Computed values

| Formula | Case | Functional | Remark | Result |
|---|---|---|---|---|
| reaction Ru(CH2CHCH2)2(cod)* + O* → Ru(CH2CHCH2)2* + cyclo[CH(O)CH2CH2CHCHCH2CH2CH]* on Ru(0001) | cod: 1,5-cyclooctadiene | RPBE//rev-vdW-DF2 | this method puts whole depositions too far uphill | energy of reaction with all species adsorbed separately -0.18 eV |
| splitting of Si(CH3)3(OH)* into co-products Si(CH3)2(OH)* and CH3* on the (110) face of molybdenum | - | optB88-vdW//rev-vdW-DF2 | not checked against measurements | energy of reaction with all species adsorbed separately -0.76 eV |
| OH/H-terminated Si(100)-(2×1) (one of each per dimer, all OH on the same side of the dimer row) | reaction Si-H* + SiMe3(NMe2) → Si-SiMe3* + HNMe2 (SiMe3(NMe2) = (dimethylamino)trimethylsilane), surface cell area 1.18 nm² | rev-vdW-DF2//r2SCAN+rVV10 | not checked against measurements | energy of the adsorbed products relative to the separated reactants -0.24 eV; reaction energy including product desorption, relative to the separated reactants 0.04 eV; byproduct desorption energy, E_des 0.29 eV |
| CoCl2* + SiH3* → CoCl* + SiH3Cl* step on the (111) surface of CoSi2 with Si termination | - | rev-vdW-DF2 | this method puts whole depositions too far uphill | energy of reaction with all species adsorbed separately 0.72 eV |
| amorphous organosilica (SiCOH) with a quarter of its siloxane linkages replaced by Si-CH2-Si (represented by Si32C16O48H32) | reaction Si-C + NH3 → Si-NH2 + H-C of one molecule with one Si-C bond, 3-bond average, typical sites | rev-vdW-DF2 on r2SCAN+rVV10 geometries | the same calculation in r2SCAN+rVV10 missed its lab check on reaction energies; the glass is a bond-switching model | energy of reaction from the separated gas molecule and glass, negative when energetically favored 0.29 eV |
| dissociation of adsorbed SiH3F into SiH3* and F* on Si-terminated NiSi2(111) | - | RPBE//rev-vdW-DF2 | not checked against measurements | energy of reaction with all species adsorbed separately -0.74 eV |
| H-transfer step from adsorbed CH2NH to the W(110) surface, CH2NH* → CHNH* + H* | - | RPBE//rev-vdW-DF2 | not checked against measurements | energy of reaction with all species adsorbed separately -0.65 eV |
| SiOCH, modeled as methylated amorphous SiO2 with 2.8 Si-CH3 and 1.4 OH per nm² | reaction WF6 → WF5* + F* (opening one of the surface's Si-O bonds), surface cell area 1.45 nm² | HSE06-D3(BJ)//r2SCAN+rVV10 | not checked against measurements; one patch of a glass that a learned potential made; the slab may have a lower form | energy of the adsorbed products relative to the separated reactants 0.11 eV |
| Pt(111) at a terrace loading of 0.9 O/nm² | etch step *Pt + *O → PtO(g) (the Pt is an adatom, and takes O from the terrace), 1.07 nm² supercell | r2SCAN+rVV10 | not checked against measurements; its electronic state is in doubt | reaction energy to the adsorbed product in its most stable configuration found -0.05 eV |
| the reaction Rh(cyclo[CCHCHCHCH])(CO)2* → Rh(CO)2* + cyclo[CCHCHCHCH]* on Al/Rh-terminated RhAl(110) | - | optB88-vdW//rev-vdW-DF2 | this method puts whole depositions too far uphill | energy of reaction with all species adsorbed separately 0.05 eV |
| scission of surface-bound CH3NH into surface-bound CH3 and NH on the Al/Co termination of CoAl(110) | - | r2SCAN+rVV10//rev-vdW-DF2 | not checked against measurements; the slab's lower magnetic state isn't used | energy of reaction with all species adsorbed separately -0.80 eV |
| O-transfer step from adsorbed CFO to the Rh(211) surface, CFO* → CF* + O* | - | RPBE//rev-vdW-DF2 | not checked against measurements | energy of reaction with all species adsorbed separately 0.05 eV |
| scission of surface-bound CH3NH into surface-bound CH3 and NH on the Ni/Si termination of NiSi(111) | - | RPBE//rev-vdW-DF2 | not checked against measurements | energy of reaction with all species adsorbed separately -0.77 eV |
| reaction TiBr4* + H* → TiBr3* + HBr* on Al-terminated γ-TiAl(110) | - | RPBE//rev-vdW-DF2 | this method puts whole depositions too far uphill; may include the slab's own magnetism | energy of reaction with all species adsorbed separately 1.63 eV |
| Cl-covered Ge(111) | reaction Ge2H6(g) + Cl* → GeH3* + GeH3Cl(g) (exchange with a surface group; the two bonds swap partners) at a surface Ge atom, 1.25 nm² cell | rev-vdW-DF2//r2SCAN+rVV10 | not checked against measurements | E_rxn (separated products vs. separated reactants) -0.38 eV |
| the reaction CH2CCHC* + O* → CHCCHC* + OH* on Ir(111) | - | rev-vdW-DF2 | not checked against measurements | energy of reaction with all species adsorbed separately 0.45 eV |